First-principles data

Compound  Symmetry  Method  Result
BaZn2(PO4)2  P21/c  r2SCAN  elastic constant C44 28.7 GPa; elastic constant C55 19.7 GPa; elastic constant C66 30.4 GPa; elastic constant C15 -5.3 GPa; elastic constant C25 -4.1 GPa; elastic constant C35 4.2 GPa
Sb2OF8  C2/m  r2SCAN+rVV10  hydrostatic pressure coefficient of the energy gap -35.0 meV/GPa; theoretical band gap volume deformation potential 0.33 eV; theoretical direct-gap volume deformation potential a_V 0.32 eV; bulk modulus under hydrostatic loading 9.3 GPa
Bi2FeHfO6  P21/c  r2SCAN+U  average volume per atom 13 A^3/atom
Sc6P2N  P21/c  r2SCAN  elastic shear modulus 62.2 GPa; E-modulus 153 GPa; Poisson ratio 0.23; density 3.51 g cm⁻³; bulk modulus under hydrostatic loading 91.5 GPa; A^U 0.39
Tl3AcOs2O9  P-3m1  r2SCAN  Drude plasma energy ħΩ_p 1.53 eV; rms electron group velocity at E_F 1.73 ×10⁵ m/s; product of electrical resistivity ρ and carrier mean free path λ 38.9 ×10⁻¹⁶ Ω m²; lowest Drude plasma frequency 0.97 eV; ω_p,max 1.75 eV; resistivity–mean free path product along the best axis 30.7 ×10⁻¹⁶ Ω m²
Y2NiZn16  R3m  r2SCAN  Bader volume averaged over Y sites 16.3 Å3; Bader volume averaged over Ni sites 14.6 Å3; Bader volume averaged over Zn sites 15.1 Å3
HgGa4Sb4Te  R3m  r2SCAN+rVV10  hole effective mass in the ab plane 0.23 m0; hole effective mass along c 0.87 m0
BaMnBr5  C2/c  r2SCAN+U+rVV10  electron effective mass along b 1.1 m0